Calculated properties

According to HSE06, CaMg₂Sb₂ (P3̄m1) has a formation energy of -0.85 eV/atom.